First-principles data

DFT (r2SCAN) gives a Zn atom (bonded to 4 O; to 3 O without the defect; 2.79 Å from the defect) at interstitial H (charge -1; as a hydroxyl; nearest metals Ga at 2.5 Å, In at 2.6 Å, Zn at 2.8 Å, In at 3.0 Å and In at 3.1 Å) in amorphous InGaZnO4 of low density (5.24 g/cm³) (remark: not checked against measurements; a learned potential made the glass; metals trap two of the electrons, and in HSE06 such forms are almost never as stable as charge +1; without the cell's charged background, about 0.2 eV higher per unit of positive charge; with the core hole its sign may differ) an initial-state ΔBE(Zn 1s) vs. the Zn mean in the defect-free film of 0.23 eV and a Zn 1s binding energy shift in the initial-state approximation, relative to the same atom without the defect of -0.10 eV.